First-principles data

With PBE0, we obtain for the (Sc_Hf + F_O) complex in ordered Hf0.5Zr0.5O2 (space group Pc) (ordered mixed crystal) a transition level above valence band (+1/0) of 0.86 eV.
With r2SCAN with HSE06 band edges, we obtain for Cr_Ge in Ag2HgGeS4 (space group I-42m) a transition level above valence band (+1/0) of 0.41 eV and a transition level below conduction band (+1/0) of 0.82 eV.
Calculations on the (H_i + B_Si) complex in zircon-type hafnium silicate with r²SCAN yield a transition level above valence band (+1/0) of -0.06 eV and a transition level above valence band (0/-2) of 4.85 eV.
Calculations on H_i in Ruddlesden-Popper SrLa2Al2O7 with HSE06 yield a transition level above valence band (+1/-1) of 3.03 eV and a transition level below conduction band (+1/-1) of 1.35 eV.